First-principles data

At the r²SCAN molecular dynamics level, one impact of a neutral 75 eV Ar atom on clean (110)-oriented molybdenum surface (0° off normal, aimed 0.1 Å from the uppermost Mo, initial line of flight 0.10 Å from top Mo and 1.47 Å from Mo at depth 2.1 Å, T_sub = 0 K) (remark: one trajectory, not a mean) shows a kinetic energy of the scattered Ar of 16.51 eV, a final-to-initial energy ratio of scattered Ar of 22.0 %, an angle of reflection θr of Ar relative to the normal of 17 degrees and a deflection angle of the reflected Ar from its incoming direction of 163 degrees.